Computed values

| formula | space group | system | theory | result |
|---|---|---|---|---|
| ordered Ga0.25Al0.75P0.75As0.25 | Cm | +1% biaxial strain in the (001) plane | PBEsol+D3(BJ) | hole effective mass m_h* harmonically averaged over directions 0.265 m₀ |
| MoSeTe | Pm | -0.8% biaxial strain in the (001) plane | rev-vdW-DF2 | hole effective mass m_h* harmonically averaged over directions 2.424 m₀; strain energy per atom 1.755 meV/atom; mean in-plane stress (negative in compression) -1.449 GPa |